Computed values

crystal & case & theory & remark & MTCS at 100 eV [Å²] & MTCS at 300 eV [Å²] & MTCS at 1000 eV [Å²] & MTCS at 3000 eV [Å²] \\
\hline
two-atom system of uncharged Rh and La in free space & lowest electronic state obtained, classical binary collision, repulsive part of the potential only, energy in the centre-of-mass frame & scalar-relativistic r²SCAN & not checked against measurements & 4.93 & 3.39 & 1.99 & 1.08 \\
two-atom system of uncharged Cr and Ru in free space & lowest electronic state obtained, classical binary collision, repulsive part of the potential only, energy in the centre-of-mass frame & scalar-relativistic CCSD(T) & not checked against measurements; less sure, as one determinant describes the pair poorly & 3.58 & 2.34 & 1.35 & 0.709 \\
two-atom system of uncharged Au and Hg in free space & lowest electronic state obtained, classical binary collision, repulsive part of the potential only, energy in the centre-of-mass frame & scalar-relativistic PBE0 & not checked against measurements & 6.13 & 4.06 & 2.38 & 1.38 \\
two-atom system of uncharged O and Fe in free space & lowest electronic state obtained, classical binary collision, repulsive part of the potential only, energy in the centre-of-mass frame & scalar-relativistic LDA & not checked against measurements & 1.90 & 1.14 & 0.582 & 0.251 \\
two-atom system of uncharged Sn and Lu in free space & lowest electronic state obtained, classical binary collision, repulsive part of the potential only, energy in the centre-of-mass frame & scalar-relativistic Hartree-Fock & not checked against measurements & 5.61 & 3.54 & 2.01 & 1.13 \\
an isolated pair of neutral Cl and Sb atoms & lowest electronic state found, classical scattering by the repulsive part of the potential, by centre-of-mass energy & scalar-relativistic Hartree-Fock & not checked against measurements & 4.57 & 2.68 & 1.37 & 0.663 \\
two-atom system of uncharged K and Pd in free space & lowest electronic state obtained, classical binary collision, repulsive part of the potential only, energy in the centre-of-mass frame & scalar-relativistic MP2 & not checked against measurements & 3.89 & 2.43 & 1.33 & 0.657 \\
an isolated pair of neutral Zn and Kr atoms & lowest electronic state found, classical scattering by the repulsive part of the potential, by centre-of-mass energy & scalar-relativistic CCSD(T) & not checked against measurements & 3.97 & 2.43 & 1.37 & 0.709 \\
two-atom system of uncharged H and Ir in free space & lowest electronic state obtained, classical binary collision, repulsive part of the potential only, energy in the centre-of-mass frame & scalar-relativistic ωB97M-V & not checked against measurements & 1.17 & 0.591 & 0.231 & 0.0854 \\
two-atom system of uncharged I and Bi in free space & lowest electronic state obtained, classical binary collision, repulsive part of the potential only, energy in the centre-of-mass frame & scalar-relativistic r²SCAN & not checked against measurements & 6.43 & 4.14 & 2.40 & 1.33 \\
an isolated pair of neutral Cl and Rh atoms & lowest electronic state found, classical scattering by the repulsive part of the potential, by centre-of-mass energy & scalar-relativistic ωB97M-V & not checked against measurements & 3.70 & 2.35 & 1.25 & 0.609 \\
two-atom system of uncharged I and Tl in free space & lowest electronic state obtained, classical binary collision, repulsive part of the potential only, energy in the centre-of-mass frame & scalar-relativistic CCSD(T) & not checked against measurements & 6.13 & 4.03 & 2.36 & 1.31 \\